When Mg incorporated on the Ti sublattice (Mg_Ti) in cubic TiCu2 in Fd-3m, no. 227 (1 in 8) is calculated with LDA, the density of states within about 0.4 eV of the Fermi energy is 1.140 states/eV per atom, the spin polarisation of the electronic states near the Fermi level is 20.64 %, the net spin magnetic moment per cell is 8.97 Bohr magnetons and the maximum local spin moment is 0.894 Bohr magnetons.

When C incorporated on the N sublattice (C_N) in tetragonal CaRuBN in P4/nmm, no. 129 (1 in 8) is calculated with PBEsol, the density of states within about 0.4 eV of the Fermi energy is 0.569 states/eV per atom.

When a neutral Zn vacancy (V_Zn) in tetragonal HfZrMoZn in P4mm, no. 99 (32-atom cell) is calculated with r²SCAN+SOC, the density of states within about 0.4 eV of the Fermi energy is 0.824 states/eV per atom.

We ran HSE06 on a neutral Ti interstitial in Ba2Ti2O5 in P4/mmm (36-atom cell) and found that its density of states within about 0.4 eV of the Fermi energy is 0.274 states/eV per atom.

When C incorporated on the N sublattice (C_N) in monoclinic CsBiN in C2/m, no. 12 (1 in 8) is calculated with LDA, the density of states within about 0.4 eV of the Fermi energy is 0.546 states/eV per atom.

We ran HSE06 on monoclinic Pd2AsSe in P21/c, no. 14 and found that its density of states within about 0.4 eV of the Fermi energy is 0.366 states/eV per atom.

When monoclinic Ti4CuSi4 in C2/m, no. 12 is calculated with mBEEF, the density of states within about 0.4 eV of the Fermi energy is 0.445 states/eV per atom.

We ran r2SCAN on O incorporated on the S sublattice (O_S) in luzonite Cu3AsS4 (1 in 16) (remark: doubtful: the average over energy may be far from the value at the Fermi level itself, and can even change the other way) and found that its density of states within about 0.4 eV of the Fermi energy is 0.167 states/eV per atom.

We ran r2SCAN on Mn2Ni10AlGa3 in Amm2 and found that its density of states within about 0.4 eV of the Fermi energy is 0.659 states/eV per atom, its spin polarisation of the electronic states near the Fermi level is -27.65 % and its maximum local spin moment is 3.721 Bohr magnetons.

We ran HSE06 on rhombohedral La3PbC in R-3m, no. 166 and found that its density of states within about 0.4 eV of the Fermi energy is 0.421 states/eV per atom.

When a neutral Ta vacancy (Vac_Ta) (site 4 of 5) in trigonal Ta5VCN5 in P3m1, no. 156 (48-atom cell) is calculated with PBEsol, the density of states within about 0.4 eV of the Fermi energy is 0.265 states/eV per atom.

We ran r2SCAN on Pd incorporated on the Mo sublattice (Pd_Mo) in gamma-molybdenum monocarbide (1 in 18) and found that its density of states within about 0.4 eV of the Fermi energy is 0.274 states/eV per atom.

We ran r2SCAN on Se incorporated on the S sublattice (Se_S) (4-fold site) in rhombohedral Pd3S8 in R-3, no. 148 (1 in 24) and found that its density of states within about 0.4 eV of the Fermi energy is 0.471 states/eV per atom.

When Pt incorporated on the Pd sublattice (Pt_Pd) (next to 4 Ag, 2 La and 6 Pd) in monoclinic LaPd5Ag2 in C2/m, no. 12 (1 in 20) is calculated with HSE06, the density of states within about 0.4 eV of the Fermi energy is 0.184 states/eV per atom.

We ran HSEsol on Lu incorporated on the Ti sublattice (Lu_Ti) (14-fold site) in cubic Ti2Ni in Fd-3m, no. 227 (1 in 16) and found that its density of states within about 0.4 eV of the Fermi energy is 0.662 states/eV per atom.

When a neutral Al antisite on the In site (Al_In) in tetragonal Mg9In2Al in P4/mmm, no. 123 (48-atom cell) is calculated with PBEsol, the density of states within about 0.4 eV of the Fermi energy is 0.407 states/eV per atom.

When Cu incorporated on the Li sublattice (Cu_Li) in cubic Li3SrTa4O12 in Im-3, no. 204 (1 in 6) is calculated with r2SCAN, the density of states within about 0.4 eV of the Fermi energy is 0.142 states/eV per atom.

We ran r²SCAN+SOC on a neutral Nb interstitial in Ti2TaNbC2 in P3m1 (48-atom cell) and found that its density of states within about 0.4 eV of the Fermi energy is 0.599 states/eV per atom.

We ran r2SCAN on I incorporated on the S sublattice (I_S) in famatinite Cu3SbS4 (1 in 16) and found that its density of states within about 0.4 eV of the Fermi energy is 0.299 states/eV per atom.

When a neutral H interstitial (H_i) in tetragonal SrNbO3 in I4/mcm, no. 140 (30-atom cell) is calculated with MS-B86bl, the density of states within about 0.4 eV of the Fermi energy is 0.236 states/eV per atom.

When a neutral Ti antisite on the La site (Ti_La) (site 2 of 3) in orthorhombic La3Ti4O12 in Amm2, no. 38 (38-atom cell) is calculated with HSE06, the density of states within about 0.4 eV of the Fermi energy is 0.245 states/eV per atom.

We ran PBEsol on Ag incorporated on the Co sublattice (Ag_Co) in hexagonal TiCoSi in P-62m, no. 189 (1 in 9) and found that its density of states within about 0.4 eV of the Fermi energy is 0.729 states/eV per atom.

We ran LDA on Sc6FeCoAg4 in Amm2 and found that its density of states within about 0.4 eV of the Fermi energy is 0.811 states/eV per atom.

We ran LDA on a neutral Ir vacancy (site 3 of 3) in Sr2Ir4InSb3 in P-4m2 (40-atom cell) and found that its density of states within about 0.4 eV of the Fermi energy is 0.579 states/eV per atom.

We ran r2SCAN on rhombohedral Ir3Cu2 in R-3m, no. 166 and found that its density of states within about 0.4 eV of the Fermi energy is 0.854 states/eV per atom.

When Se incorporated on the P sublattice (Se_P) in hexagonal Ti4N2PSb in P-6m2, no. 187 (1 in 4) is calculated with r2SCAN, the density of states within about 0.4 eV of the Fermi energy is 0.499 states/eV per atom.

When Al incorporated on the Pt sublattice (Al_Pt) in tetragonal PtPd4InGe in P4/mmm, no. 123 (1 in 4) is calculated with r2SCAN, the density of states within about 0.4 eV of the Fermi energy is 0.221 states/eV per atom.

When a neutral Ti vacancy (V_Ti) (site 3 of 3) in monoclinic HfTi3C2Si2 in Pm, no. 6 (32-atom cell) is calculated with r²SCAN+SOC, the density of states within about 0.4 eV of the Fermi energy is 0.414 states/eV per atom.

We ran HSE06 on a neutral Ni vacancy in Ni2HfGe2 in I4/mmm (25-atom cell) and found that its density of states within about 0.4 eV of the Fermi energy is 0.381 states/eV per atom.

We ran r2SCAN on Al incorporated on the Mo sublattice (Al_Mo) in rhombohedral molybdenum diboride (1 in 8) and found that its density of states within about 0.4 eV of the Fermi energy is 0.221 states/eV per atom.

When a neutral In vacancy (V_In) in cubic LiPtIn2 in Fm-3m, no. 225 (32-atom cell) is calculated with r2SCAN, the density of states within about 0.4 eV of the Fermi energy is 0.274 states/eV per atom.

We ran r²SCAN+rVV10 on Ta incorporated on the W sublattice (Ta_W) in tetragonal TiNbWAl5 in P4/mmm, no. 123 (1 in 4) and found that its density of states within about 0.4 eV of the Fermi energy is 0.467 states/eV per atom.